We ran rev-vdW-DF2 on atomic H on the stepped Mo(321) surface (14.4 H/nm² adlayer (8 per cell), weakest-bound atom in its most stable position, in the presence of the other adatoms) and found that its height of H above the clean surface's top atoms is 0.65 Å, its distance from H to the nearest Mo is 1.90 Å, its distance from H to the nearest other H of the layer is 2.62 Å and its Bader charge of H is -0.40 e.

When atomic H on the Ir(100) surface (1.7 H atoms/nm², most stable site) is calculated with rev-vdW-DF2 (remark: the real surface reconstructs, unlike this one; not fully relaxed), the height of H above the clean surface's top atoms is 1.20 Å, the distance from H to the nearest Ir is 1.81 Å and the Bader charge of H is -0.12 e.